According to r²SCAN+U, Mn₃Cr₃Nb₂O₁₆ (No. 1) has a depth of the opposite-spin VBM below the overall VBM of 1.33 eV and an opposite-spin conduction band edge above the CBM of 1.52 eV.
At the r2SCAN level, Sc₄MgO (No. 15) (remark: metallic, and in good metals electrons carry most of the heat) shows a bulk modulus divided by modulus of rigidity of 1.94, a speed of sound (longitudinal) of 6.06 km/s, a shear wave velocity of 3.35 km/s, an average sound velocity of 3.73 km/s, a characteristic Debye temperature Θ of 410 K and a minimum lattice thermal conductivity of 0.97 W/(m K).
According to r2SCAN, YPd₅As₂ (No. 71) has an Y 4d PDOS at E_F (states/eV/Y atom) of 0.50, a Pd 4d PDOS at E_F (states/eV/Pd atom) of 0.45, an As 4s PDOS at E_F (states/eV/As atom) of 0.028 and an As 4p PDOS at E_F (states/eV/As atom) of 0.51.
According to r2SCAN, Y₄Ni₃Ru (No. 123) has a mean Bader effective charge Q_B of Y of 1.50 e, a mean Bader effective charge Q_B of Ni of -1.43 e and a mean Bader effective charge Q_B of Ru of -1.70 e.
According to r²SCAN + SOC, Tl₂CuAuCl₆ (No. 139) has a valence-band spin-splitting energy of 0.00 meV, a spin-splitting parameter α of the valence band of 0.00 eV Å, a CB spin splitting of 0.00 meV and a spin-splitting parameter α of the conduction band of 0.00 eV Å.
At the HSE06 level, CoGaCr₂O₆ (No. 146) shows a calculated energy band gap of 3.51 eV.
At the r2SCAN level, LiSc₃Pa₃S₈ (No. 166) shows an ω_p of 2.91 eV, a Fermi-surface rms average of v_F of 5.14 ×10⁵ m/s, an electrical resistivity times electron MFP of 32.1 ×10⁻¹⁶ Ω m², a lowest free-carrier plasma energy of 2.67 eV, a maximum plasma energy ħω_p of 3.03 eV and an electrical resistivity times electron mean free path (ρ·λ) for transport along the best axis of 30.6 ×10⁻¹⁶ Ω m².
At the r2SCAN level, ZnVO₃F (No. 11) shows a number of electrons in occupied 2p states per F atom of 5.7 and a F 2p-band center vs. VBM (occupied states) of -3.13 eV.
According to r²SCAN+rVV10, KNaRuCl₆ (No. 163) has a hole effective mass m_h* in the (001) plane of 30 m0 and an effective hole mass along the crystallographic c axis of 19 m0.
According to r2SCAN, Y2AuSi (Amm2) has a minimum gold–silicon bond distance d_min of 2.72 Å, a minimum yttrium–gold bond distance d_min of 3.01 Å and a minimum yttrium–silicon bond distance d_min of 3.01 Å.
According to r2SCAN, Ti₃NbMo (No. 12) has a formation energy per atom of -0.03 eV atom⁻¹.
According to r²SCAN+rVV10, C7H6CoN4 (C2/c) has an E above hull of 230 meV atom⁻¹, a cohesive energy of the solid of 5.07 eV atom⁻¹ and a density of 1.64 g/cm3.